Computed values

dissociation of adsorbed Al(CH$_3$CH(CH$_2$)CH$_3$)F into adsorbed Al(CH$_3$CH(CH$_2$)CH$_3$) and adsorbed F on the Al-terminated NiAl(100) surface / rev-vdW-DF2 (remark: this method puts whole depositions too far uphill) / reaction energy relative to isolated adsorbed species, without coadsorbate interactions: -0.38 eV
the reaction CH3CH2OH* → CH3CHOH* + H* on Ir(111) precovered with 7.8 Cl per nm², 1.03 nm² cell / rev-vdW-DF2 (remark: not checked against measurements; the layer rearranges into a higher form than its reference, and a lower one may exist; the search may have missed a lower arrangement of the layer) / reaction energy relative to isolated adsorbed species, without coadsorbate interactions: 0.75 eV
reaction Ru(acac)2(CO)2* + H* → Ru(acac)(CO)2* + Hacac* on Ru(10-11), Hacac: acetylacetone (enol), acac: acetylacetonate / rev-vdW-DF2 (remark: this method puts whole depositions too far uphill) / reaction energy relative to isolated adsorbed species, without coadsorbate interactions: -0.41 eV
the reaction RhO(MeCp)* → Rh(MeCp)* + O* on Rh(100) / rev-vdW-DF2 (remark: this method puts whole depositions too far uphill; a bond is so stretched that an adsorbate may be little more than its pieces; a ligand is bound by another atom than usual; an adsorbate's ring lies on the surface, and has nearly left its metal) / reaction energy relative to isolated adsorbed species, without coadsorbate interactions: -0.22 eV
reaction Cu(iPr-amd)* → Cu* + iPr-amd* on Al/Cu-terminated θ-CuAl2(101), iPr-amd: N,N'-diisopropylacetamidinate / optB88-vdW//rev-vdW-DF2 (remark: this method puts whole depositions too far uphill) / reaction energy relative to isolated adsorbed species, without coadsorbate interactions: -0.03 eV
reaction Ni(CH2CHCH2)(Cp)* → Ni(cyclo[CCHCHCHCH])(CH2CHCH2)* + H* on Ni/Si-terminated NiSi(010) (axes b < a < c) / optB88-vdW//rev-vdW-DF2 (remark: this method puts whole depositions too far uphill; an adsorbate's ring lies on the surface, and has nearly left its metal) / reaction energy relative to isolated adsorbed species, without coadsorbate interactions: -0.70 eV
H-terminated Ge(110) (one H per surface Ge atom), etch step (*Ge)(*GeH)GeI2 + HI(g) → (*Ge)GeI3 + *GeH2 (HI breaking the Ge-Ge chain bond; once the site has reacted with 1 HI), 1.36 nm² supercell / r²SCAN+rVV10 (remark: not checked against measurements; other bonds change too) / energy of the product state with respect to the non-interacting reactants: -1.49 eV
otherwise H-covered Si(001)-2×1, with its top layer of Ge, reaction GeH2C4H9* → GeH3* + CH2C(CH3)2(g) (β-hydride elimination; the group's β H atom goes to the Ge atom that bore the alkyl) at the two atoms of one dimer (Ge-GeH2C4H9 and Ge-H), 2.36 nm² surface cell / rev-vdW-DF2//r²SCAN+rVV10 (remark: not checked against measurements) / energy of the separated products relative to the initial state: 1.13 eV / E$_{adsorbed}$ products − E$_{reactants}$, before desorption: 0.94 eV / ΔE$_{des}$ (gaseous product): 0.19 eV